Simulation summary

Ge₂Ga₂S₅ (P3̄m1) was studied in rev-vdW-DF2, where its heat of formation equals -0.50 eV atom⁻¹.
In7GaP2As6 (Pmm2) was studied in r2SCAN, where its heat of formation equals -0.39 eV atom⁻¹.
Fe₉Al₂Ge (P3̄m1) was studied in r2SCAN, where its isotropic aggregate V_S equals 3.122 km/s and its Debye temperature from elastic wave velocities equals 452.7 K.
NaCuCoTeSe (P3m1) was studied in PET-OMat-S (machine-learned potential) (remark: without LO-TO splitting), where its highest-frequency Γ mode without LO–TO splitting equals 219 cm-1.
Within PBEsol, a two-dimensional crystal of FeCl₃ (remark: not the ground state) is found to have an EA of 6.71 eV.
Within WC, Hg₂PbBi₅ (Cm) (biaxial ε_∥ = +0.8%, (010) plane) is found to have a near-Fermi-level density of states (DOS, window half-width ≈ 0.2 eV) of 0.475 states/eV per atom.
Within optB88-vdW, IrSn4 (P3121) (remark: doubtful: it includes the strain energy of another functional's geometry) is found to have a heat of formation of -0.11 eV atom⁻¹.
Within MACE-MPA-0 (machine-learned potential), CrPt₆Bi (P4/mmm) is found to have a heat of formation of -0.13 eV atom⁻¹.
MgV2O2F8 (C2/m) (-2% biaxial strain in the (001) plane) was studied in rev-vdW-DF2, where its ΔE vs. the undeformed cell equals 3.590 meV/atom and its mean biaxial stress (tension positive) equals -1.681 GPa.
RuO₄ (C2/c) (uniaxially strained by +0.75% along [100]) was studied in r²SCAN+D3(BJ), where its median energy of optical excitations equals 4.703 eV, its ΔE vs. the undeformed cell equals -0.015 meV/atom and its uniaxial tensile stress (negative in compression) equals 0.202 GPa.
Within optPBE-vdW, Ru₂Co₄Ni (R3m) is found to have a near-Fermi-level density of states (DOS, window half-width ≈ 0.2 eV) of 1.415 states/eV per atom, a spin polarization near E_F of -25.23 % and a maximum spin magnetic moment on a single atom of 1.625 μB.
Within LDA, TaIr₈ (I4/mmm) is found to have a calculated E_gap of 0.00 eV.
Mg₂InSbO₆ (R3) was studied in PBEsol, where its static dielectric constant κ equals 10.9.
Within HSE06+D3, C₄H₅N₃O₂ (P1) is found to have a calculated smallest valence-to-conduction band gap at the same k-point of 3.386 eV and a hole conductivity effective mass (directional harmonic mean) of 1.698 m₀.
CsMg₃ZnPAs₂ (Pmm2) was studied in SCAN0, where its calculated E_gap equals 2.69 eV.
Mn₅CoNi (R3m) (biaxial ε_∥ = -1%, (0001) plane) was studied in MEAM (force field), where its ΔE vs. the undeformed cell equals 1.949 meV/atom and its mean biaxial stress (tension positive) equals -2.709 GPa.
Within PBEsol, AgAlSe2O8 (C2/m) is found to have a lowest Γ-point phonon frequency excluding acoustic modes (imaginary reported as negative) of 37.70 cm-1.
Within BLYP, Na₂PdNiH₆ (P3̄m1) (remark: doubtful: it includes the strain energy of another functional's geometry) is found to have a heat of formation of -0.16 eV atom⁻¹.
Within rev-vdW-DF2, Sc₂Zr₂Se₃S₃ (Pm) (remark: doubtful: it includes the strain energy of another functional's geometry) is found to have a heat of formation of -1.75 eV atom⁻¹.
Within r2SCAN, tetragonal TaRu (under an applied pressure of 12 GPa) is found to have a relative volume variation of -4.005 %.
Hf6Co4Cu5Au (Amm2) (at 4 GPa) was studied in r2SCAN, where its first-shell Cu bond distance (max.) equals 3.152 angstrom and its relative volume variation equals -2.475 %.
RbIrSbO₆ (P312) was studied in PBEsol, where its net magnetization equals 0.17 μ_B/atom.
Within r2SCAN, CuNiO₂ (R3̄m) (with the lattice vectors of CuFeO₂) (remark: doubtful: a control may not isolate what it is meant to, or may not be quite as described) is found to have a net magnetization of 0.25 μ_B/atom.
Au₇AgCoSn₃ (Imm2) was studied in r2SCAN, where its cell volume per atom equals 18.5 Å³/atom.